First-principles data

r²SCAN gives Ba₂PdO₃ (Immm) an energy of formation of -2.2 eV per atom.